Calculated properties

According to PBEsol, MoCr₃O₈ (space group Cmmm) (at 1.5 GPa) has a magnetization M of 0.66 μB/atom.

According to PBEsol, CrFeCoCu (space group F4̄3m) (remark: doubtful) has a magnetization M of 1.47 μB/atom.

According to r2SCAN0, rutile cobalt(II) fluoride has a magnetization M of 0.00 μB/atom.

According to PBE, MnNiP (space group P-62m) has a magnetization M of 0.78 μB/atom.

According to PBE+U, Na2Mn2Ge2O7 (space group P-31m) has a magnetization M of 0.00 μB/atom.

At the PBEsol level, MoFeNi₂ (space group Pmmm) (+1% equibiaxial strain in (001)) shows a magnetization M of 0.00 μB/atom.

According to PBE+U, EuPtCl4 (space group Pbcn) has a magnetization M of 1.17 μB/atom.

According to revPBE, Cs₂VPbCl₆ (space group Fm3̄m) (using the Cs₂VPbBr₆ cell parameters) has a magnetization M of 0.30 μB/atom.